First-principles data

## freestanding Hf0.5Zr0.5O2 membrane with (111) faces and 8 cation layers, derived from the polar oIII polymorph (Pca2_1), polar axis c, Hf and Zr in alternate planes, with 4 H2O taken up on each face and 1 × (H⁺ taken off on the positive face and H⁺ added on the negative face) per 45 Å² cell
PBEsol on r²SCAN+rVV10 geometries results
remark: not checked against measurements
surface energy (mean of both faces, relative to the crystal and free H2O at 0 K): -0.40 J/m2
energy relative to the bulk monoclinic (P21/c) phase and free H2O at 0 K: -15.1 meV per cation
energy of the crystal that it was cut from relative to the bulk monoclinic (P21/c) phase: 55.2 meV per cation
energy change from the bare film (per cell, taking up H2O, negative if favorable): -10.403 eV

## unsupported (011) nanosheet comprising 8 cationic layers of m-ZrO2 (P21/c), with 3 HF taken up on each face per 38 Å² cell
PBEsol on r²SCAN+rVV10 geometries results
remark: not checked against measurements
surface energy (mean of both faces, relative to the crystal and free HF at 0 K): -0.87 J/m2
energy relative to the bulk monoclinic (P21/c) phase and free HF at 0 K: -256.2 meV per cation
energy change from the bare film (per HF taken up, negative if favorable): -1.859 eV

## free-standing (100) slab of antipolar orthorhombic (Pbca) HfO2 with 7 cation layers, indexed on a 10.0 × 5.2 × 5.0 Å cell, bare
r²SCAN on r²SCAN+rVV10 geometries results
remark: not checked against measurements
surface energy (mean of both faces): 2.18 J/m2
energy relative to the bulk monoclinic (P21/c) phase: 554.5 meV per cation
energy of the crystal that it was cut from relative to the bulk monoclinic (P21/c) phase: 44.1 meV per cation
magnitude of the difference between its faces' vacuum levels: 0.21 eV